DFT results

SrSi(AsO4)2 (C2/m, #12), electrons in the conduction band by r2SCAN with spin–orbit coupling → peak relaxation-time-normalized power factor at 300 K 2.9 ×10¹⁰ W/(m K² s), peak relaxation-time-normalized power factor at 600 K 7.9 ×10¹⁰ W/(m K² s), peak relaxation-time-normalized power factor at 900 K 14 ×10¹⁰ W/(m K² s)